| compound | system | method | remark | ¹⁷O quadrupolar coupling constant C_Q [MHz] |
|---|---|---|---|---|
| amorphous InGaZnO4 quenched at 270 K/ps | O atom (bonded to 2 Ga and 1 Zn at 1.84 to 1.95 Å), defect-free quenched configuration #1 | HSE06 on r²SCAN geometries | such values missed their lab check; a learned potential made the glass | 4.33 |